Calculations on Tl3Al [P4/mmm] with DFT (PBE) yield an E_f of 0.14 eV per atom.

With PET-OMat-S (machine-learned potential), we obtain for Co3Au3O8 [R32] (remark: without LO-TO splitting) an ω_max(Γ) of 620 cm⁻¹.

Calculations on Mg2SSe [P4/mmm] (-0.75% uniaxial strain along [110]) with DFT (PBEsol) yield a frequency of the lowest Γ-point optical mode (negative values denote imaginary frequencies) of 91.53 cm⁻¹.

Calculations on BaMg4 [I4/mmm] with DFT (PBE) yield an electronic density of states near the Fermi level (within about 0.2 eV) of 0.739 states/eV per atom.

Calculations on Al4SbAs3 [P-43m] (-3% uniaxial strain parallel to [001]) with CHGNet 0.3.0+D3(BJ) (machine-learned potential) yield a strain energy per atom of 0.378 meV per atom and a longitudinal stress in uniaxial tension (+) or compression (−) of -0.224 GPa.

With DFT (PBE), we obtain for Ca3ZnO4 [Imm2] a volume of 15.6 A^3/atom.

Calculations on CdMnTe2 [Cm] with HSEsol yield a maximum site-projected spin moment of 4.422 Bohr magnetons.

Calculations on K6Na3MnBi4 [P63/mmc] with DFT (PBE) yield an E_f of -0.30 eV per atom.

Calculations on La2TaNbO8 [P2] with PBE0 yield a theoretical E_g of 5.83 eV.

With HSE06@PBE, we obtain for Mg2ZnO3 [P-3m1] (ε_biax = +2.4% in the (0001) plane, all other strains zero) a theoretical minimum vertical band gap of 5.033 eV.

Calculations on CuAu-I ordered InGaAs2 [P-4m2] (+1.6% biaxial strain in the (001) plane) with DFT (LDA) yield a frequency of the lowest Γ-point optical mode (negative values denote imaginary frequencies) of 59.40 cm⁻¹.

With DFT (PBE), we obtain for Pt3NiGe2Si2 [Pm] a volume of 15.5 A^3/atom.